Computed values

1. ZrO₂ in the tetragonal P42/nmc structure with Lu replacing 12.5% of the cations, charge-balanced by vacancies on 3.12% of the O sites, stress-free, Zr₂₈Lu₄O₆₂ SQS supercell, one configuration: r2SCAN+rVV10 effective coordination number around Lu 7.7, d_mean(Lu), bond length 2.291 angstrom, effective coordination number around Zr 6.8, d_mean(Zr), bond length 2.158 angstrom, effective coordination number around O 3.5, d_mean(O), bond length 2.172 angstrom
2. antipolar orthorhombic (Pbca) HfO2 with Lu on 18.8% of the cation sites and compensating vacancies on 4.69% of the O sites, stress-free, one quasi-random Hf26Lu6O61 cell: r2SCAN+rVV10 effective coordination number around Lu 6.6, d_mean(Lu), bond length 2.252 angstrom, effective coordination number around Hf 6.6, d_mean(Hf), bond length 2.124 angstrom, effective coordination number around O 3.4, d_mean(O), bond length 2.142 angstrom
3. m-phase ZrO₂ (P21/c) containing lutetium at 6.25% and niobium at 6.25% of all cations, stress-free, Zr₂₈Lu₂Nb₂O₆₄ SQS supercell, one configuration: r2SCAN+rVV10 effective coordination number around Lu 6.8, d_mean(Lu), bond length 2.221 angstrom, effective coordination number around Zr 6.7, d_mean(Zr), bond length 2.141 angstrom, effective coordination number around Nb 6.5, d_mean(Nb), bond length 2.045 angstrom
4. m-phase ZrO₂ (P21/c) containing lutetium at 3.12% and niobium at 3.12% of all cations, stress-free, Zr₃₀LuNbO₆₄ SQS supercell, one configuration: r2SCAN+rVV10 effective coordination number around Lu 6.8, d_mean(Lu), bond length 2.223 angstrom, effective coordination number around Zr 6.7, d_mean(Zr), bond length 2.142 angstrom, effective coordination number around Nb 6.4, d_mean(Nb), bond length 2.043 angstrom
5. antipolar orthorhombic (Pbca) Hf0.5Zr0.5O2 with Lu on 6.25% of the cation sites and Ta on 6.25% of the cation sites, stress-free, one quasi-random Hf14Zr14Lu2Ta2O64 cell: r2SCAN+rVV10 effective coordination number around Lu 6.8, d_mean(Lu), bond length 2.229 angstrom, effective coordination number around Hf 6.8, d_mean(Hf), bond length 2.135 angstrom, effective coordination number around Zr 6.8, d_mean(Zr), bond length 2.147 angstrom
6. Lu,Ta co-doped antipolar orthorhombic Pbca HfO₂ with 3.12% Lu and 3.12% Ta on the cation sites, stress-free, Hf₃₀LuTaO₆₄ SQS supercell, one configuration: r2SCAN+rVV10 effective coordination number around Lu 6.9, d_mean(Lu), bond length 2.228 angstrom, effective coordination number around Hf 6.8, d_mean(Hf), bond length 2.134 angstrom, effective coordination number around Ta 6.7, d_mean(Ta), bond length 2.050 angstrom
7. ZrO₂ with the monoclinic P21/c structure, Lu acceptors on 6.25% of the cation sublattice, O-site vacancies (1.56%) providing charge compensation, on a (111) polar-phase template at +2% epitaxial strain, in its own energetically favored orientation, one Zr₃₀Lu₂O₆₃ quasirandom configuration: r2SCAN+rVV10 effective coordination number around Lu 6.3, d_mean(Lu), bond length 2.206 angstrom, effective coordination number around Zr 6.6, d_mean(Zr), bond length 2.138 angstrom, effective coordination number around O 3.4, d_mean(O), bond length 2.138 angstrom
8. tetragonal (P42/nmc) HfO2 with Lu on 6.25% of the cation sites and Nb on 6.25% of the cation sites, stress-free, one quasi-random Hf28Lu2Nb2O64 cell: r2SCAN+rVV10 effective coordination number around Lu 7.4, d_mean(Lu), bond length 2.271 angstrom, effective coordination number around Hf 6.6, d_mean(Hf), bond length 2.134 angstrom, effective coordination number around Nb 4.5, d_mean(Nb), bond length 1.929 angstrom
9. Lu-doped rutile TiO₂ with 1 Lu replacing Ti and 1 interstitial H per 8 formula units, most favorable arrangement found, P1 symmetry, no external stress: r2SCAN+rVV10 (remark: not checked against measurements) effective number of nearest neighbors around Lu 6, maximum deviation of lutetium from its ideal crystallographic position 0.04 angstrom, maximum deviation of oxygen from its ideal crystallographic position 0.25 angstrom, average bond length at the H sites 0.979 angstrom, shortest H–ligand distance 0.979 angstrom, effective number of nearest neighbors around H 1
10. HfO₂ (polar orthorhombic Pca2₁) doped with Lu on 12.5% of the cation sublattice and charge-balanced by vacancies on 3.12% of O sites, stress-free, Hf₂₈Lu₄O₆₂ SQS supercell, one configuration: r2SCAN+rVV10 effective coordination number around Lu 6.7, d_mean(Lu), bond length 2.248 angstrom, effective coordination number around Hf 6.5, d_mean(Hf), bond length 2.123 angstrom, effective coordination number around O 3.4, d_mean(O), bond length 2.134 angstrom
11. Hf₀.₅Zr₀.₅O₂ in the tetragonal P42/nmc structure with Lu replacing 6.25% of the cations, charge-balanced by vacancies on 1.56% of the O sites, on a (001) polar-phase template at -2% epitaxial strain, in its own energetically favored orientation, one Hf₁₅Zr₁₅Lu₂O₆₃ quasirandom configuration: r2SCAN+rVV10 effective coordination number around Lu 7.6, d_mean(Lu), bond length 2.269 angstrom, effective coordination number around Hf 6.7, d_mean(Hf), bond length 2.129 angstrom, effective coordination number around Zr 7.0, d_mean(Zr), bond length 2.153 angstrom
12. lutetium- and niobium-codoped Hf₀.₅Zr₀.₅O₂, space group Pbcn (No. 60), cation-site fractions 12.5% Lu and 12.5% Nb, stress-free, Hf₁₂Zr₁₂Lu₄Nb₄O₆₄ SQS supercell, one configuration: r2SCAN+rVV10 effective coordination number around Lu 5.8, d_mean(Lu), bond length 2.185 angstrom, effective coordination number around Hf 5.7, d_mean(Hf), bond length 2.080 angstrom, effective coordination number around Zr 5.7, d_mean(Zr), bond length 2.092 angstrom
13. perovskite NdLuO3, stress-free, space group Pnma: r2SCAN+rVV10 (remark: not checked against measurements) effective number of nearest neighbors around Lu 6, maximum deviation of lutetium from its ideal crystallographic position 0.00 angstrom, maximum deviation of oxygen from its ideal crystallographic position 0.78 angstrom
14. monoclinic (P21/c) HfO2 with Lu on 6.25% of the cation sites and Ta on 6.25% of the cation sites, stress-free, one quasi-random Hf28Lu2Ta2O64 cell: r2SCAN+rVV10 effective coordination number around Lu 6.7, d_mean(Lu), bond length 2.214 angstrom, effective coordination number around Hf 6.7, d_mean(Hf), bond length 2.126 angstrom, effective coordination number around Ta 6.6, d_mean(Ta), bond length 2.044 angstrom
15. Hf₀.₅Zr₀.₅O₂ in the tetragonal P42/nmc structure with Lu replacing 6.25% of the cations, charge-balanced by vacancies on 1.56% of the O sites, stress-free, Hf₁₅Zr₁₅Lu₂O₆₃ SQS supercell, one configuration: r2SCAN+rVV10 effective coordination number around Lu 7.6, d_mean(Lu), bond length 2.280 angstrom, effective coordination number around Hf 6.6, d_mean(Hf), bond length 2.139 angstrom, effective coordination number around Zr 6.9, d_mean(Zr), bond length 2.161 angstrom
16. tetragonal HfO₂:Lu,Nb (P42/nmc, 3.12% Lu and 3.12% Nb relative to all cations), stress-free, Hf₃₀LuNbO₆₄ SQS supercell, one configuration: r2SCAN+rVV10 effective coordination number around Lu 7.5, d_mean(Lu), bond length 2.263 angstrom, effective coordination number around Hf 6.6, d_mean(Hf), bond length 2.138 angstrom, effective coordination number around Nb 4.3, d_mean(Nb), bond length 1.918 angstrom